At the DFT (r2SCAN) level, one F atom replacing one O atom in a-InGaZnO4 cooled at a rate of 270 K ps⁻¹ (charge state +1, fluoride ion, bond lengths F–Ga 1.92 Å, F–In 2.29 and 2.57 Å) (remark: a learned potential made the glass) shows a highest harmonic vibrational frequency of the defect atoms (host fixed) of 399 cm^-1 and a QTAIM charge of that F atom of -0.80 e.

At the DFT (r2SCAN) level, the O-site N dopant in a-Ga2O3 (charge -1, as a nitride ion, with N bonded to Ga at 1.90 Å, Ga at 1.92 Å, Ga at 1.96 Å, Ga at 2.15 Å) (remark: a learned potential made the glass) shows a highest harmonic vibrational frequency of the defect atoms (host fixed) of 702 cm^-1 and a QTAIM charge of that N atom of -1.65 e.

According to DFT (r2SCAN), interstitial F in amorphous In-Ga-Zn oxide (In:Ga:Zn = 1:3:2) (charge -1, as a fluoride ion, with F bonded to Ga at 2.04 Å, In at 2.24 Å) (remark: a learned potential made the glass) has a highest harmonic vibrational frequency of the defect atoms (host fixed) of 349 cm^-1 and a QTAIM charge of that F atom of -0.80 e.

According to DFT (r2SCAN), interstitial fluorine in amorphous gallium zinc oxide (Ga:Zn = 1:1) (q = -1, Zn–F–Zn bridging fluoride, bond lengths 2.03 and 2.05 Å) (remark: a learned potential made the glass) has a highest harmonic vibrational frequency of the defect atoms (host fixed) of 334 cm^-1 and a QTAIM charge of that F atom of -0.80 e.

At the DFT (r2SCAN) level, interstitial O in a non-crystalline In-Ga-Zn mixed oxide (In:Ga:Zn = 2:1:1 by moles of metal) (charge -2, as an oxide ion, with O bonded to In at 2.10 Å, In at 2.16 Å, In at 2.18 Å, Zn at 2.19 Å) (remark: a learned potential made the glass) shows a highest harmonic vibrational frequency of the defect atoms (host fixed) of 518 cm^-1 and a QTAIM charge of that O atom of -1.28 e.

At the DFT (r2SCAN) level, nitrogen substituting for oxygen in amorphous indium gallium zinc oxide (In:Ga:Zn = 1:4:1) (charge -1, as a nitride ion, with N bonded to Ga at 1.86 Å, Ga at 1.88 Å, In at 2.17 Å, In at 2.26 Å) (remark: a learned potential made the glass) shows a highest harmonic vibrational frequency of the defect atoms (host fixed) of 758 cm^-1 and a QTAIM charge of that N atom of -1.59 e.

According to DFT (r2SCAN), interstitial chlorine in amorphous indium zinc oxide (In:Zn = 5:1) (charge -1, as a chloride ion, with Cl bonded to Zn at 2.41 Å, Zn at 2.42 Å, In at 2.83 Å) (remark: a learned potential made the glass) has a highest harmonic vibrational frequency of the defect atoms (host fixed) of 240 cm^-1 and a QTAIM charge of that Cl atom of -0.69 e.

According to DFT (r2SCAN), the Cl_O defect in a-In-Zn-O (In/Zn = 2/1) (charge +1, as a chloride ion, with Cl bonded to In at 2.54 Å, In at 2.69 Å) (remark: a learned potential made the glass) has a highest harmonic vibrational frequency of the defect atoms (host fixed) of 265 cm^-1 and a QTAIM charge of that Cl atom of -0.70 e.

According to DFT (r2SCAN), the Cl_O defect in a-In-Zn-O (In/Zn = 1/2) (charge -1, as a chloride ion, with two electrons trapped near it, with Cl bonded to Zn at 2.38 Å, Zn at 2.54 Å) (remark: a learned potential made the glass; in a larger cell the conduction band may take its electrons) has a highest harmonic vibrational frequency of the defect atoms (host fixed) of 210 cm^-1 and a QTAIM charge of that Cl atom of -0.67 e.

According to DFT (r2SCAN), interstitial Cl in amorphous Ga-Zn oxide (Ga:Zn = 5:1) (charge -1, as a chloride ion, with Cl bonded to Ga at 2.42 Å, Zn at 2.52 Å) (remark: a learned potential made the glass) has a highest harmonic vibrational frequency of the defect atoms (host fixed) of 279 cm^-1 and a QTAIM charge of that Cl atom of -0.68 e.

According to DFT (r2SCAN), the F_O defect in a-In-Ga-O (In/Ga = 1/1) (charge state +1, fluoride ion, bond lengths F–Ga 1.94 Å, F–In 2.14 and 2.44 Å) (remark: a learned potential made the glass) has a highest harmonic vibrational frequency of the defect atoms (host fixed) of 445 cm^-1 and a QTAIM charge of that F atom of -0.79 e.

At the DFT (r2SCAN) level, interstitial chlorine in amorphous gallium zinc oxide (Ga:Zn = 1:5) (charge -1, as a chloride ion, with Cl bonded to Zn at 2.37 Å, Zn at 2.41 Å, Zn at 2.81 Å) (remark: a learned potential made the glass) shows a highest harmonic vibrational frequency of the defect atoms (host fixed) of 246 cm^-1 and a QTAIM charge of that Cl atom of -0.67 e.

At the DFT (r2SCAN) level, interstitial Cl in a non-crystalline In-Ga-Zn mixed oxide (In:Ga:Zn = 1:3:6 by moles of metal) (charge -1, as a chloride ion, with Cl bonded to Zn at 2.37 Å, Zn at 2.38 Å) (remark: a learned potential made the glass) shows a highest harmonic vibrational frequency of the defect atoms (host fixed) of 232 cm^-1 and a QTAIM charge of that Cl atom of -0.66 e.

According to DFT (r2SCAN), interstitial O in a non-crystalline In-Ga-Zn mixed oxide (In:Ga:Zn = 3:2:1 by moles of metal) (charge -2, as an oxide ion, with O bonded to Ga at 1.86 Å, In at 2.03 Å, In at 2.11 Å) (remark: a learned potential made the glass) has a highest harmonic vibrational frequency of the defect atoms (host fixed) of 697 cm^-1 and a QTAIM charge of that O atom of -1.29 e.

According to DFT (r2SCAN), N on O's site in amorphous Ga-Zn oxide (Ga:Zn = 2:1) (charge -1, as a nitride ion, with N bonded to Ga at 1.89 Å, Ga at 1.92 Å, Ga at 2.00 Å, Zn at 2.03 Å) (remark: a learned potential made the glass) has a highest harmonic vibrational frequency of the defect atoms (host fixed) of 679 cm^-1 and a QTAIM charge of that N atom of -1.61 e.

According to DFT (r2SCAN), the O-site N dopant in a-In2O3 (charge -1, as a nitride ion, with N bonded to In at 2.13 Å, In at 2.24 Å, In at 2.26 Å, In at 2.31 Å) (remark: a learned potential made the glass) has a highest harmonic vibrational frequency of the defect atoms (host fixed) of 535 cm^-1 and a QTAIM charge of that N atom of -1.51 e.

At the DFT (r2SCAN) level, the Cl_O defect in a-In-Ga-O (In/Ga = 1/5) (charge -1, as a chloride ion, with two electrons trapped near it, with Cl bonded to Ga at 2.29 Å, Ga at 2.31 Å) (remark: a learned potential made the glass) shows a highest harmonic vibrational frequency of the defect atoms (host fixed) of 289 cm^-1 and a QTAIM charge of that Cl atom of -0.63 e.

According to DFT (r2SCAN), interstitial F in a non-crystalline In-Ga-Zn mixed oxide (In:Ga:Zn = 2:1:2 by moles of metal) (charge -1, as a fluoride ion, with F bonded to Zn at 2.06 Å, In at 2.10 Å, Zn at 2.14 Å) (remark: a learned potential made the glass) has a highest harmonic vibrational frequency of the defect atoms (host fixed) of 438 cm^-1 and a QTAIM charge of that F atom of -0.80 e.

According to DFT (r2SCAN), nitrogen substituting for oxygen in amorphous indium gallium zinc oxide (In:Ga:Zn = 2:2:1) (charge -1, as a nitride ion, with N bonded to Ga at 1.88 Å, Zn at 1.99 Å, In at 2.12 Å, Zn at 2.12 Å) (remark: a learned potential made the glass) has a highest harmonic vibrational frequency of the defect atoms (host fixed) of 653 cm^-1 and a QTAIM charge of that N atom of -1.56 e.

At the DFT (r2SCAN) level, interstitial Cl in amorphous In-Ga-Zn oxide (In:Ga:Zn = 2:3:1) (charge -1, as a chloride ion, with Cl bonded to Zn at 2.30 Å, Zn at 2.41 Å, Ga at 2.58 Å) (remark: a learned potential made the glass) shows a highest harmonic vibrational frequency of the defect atoms (host fixed) of 320 cm^-1 and a QTAIM charge of that Cl atom of -0.68 e.